Computed values

1. MnN (Fm-3m), Br substituting for N, 1 in 16: PBEsol (remark: not the ground state) lattice constant a 4.126 Å, mean distance from the doped site to its 6 nearest neighbours 2.325 Å, change in volume per atom 6.588 %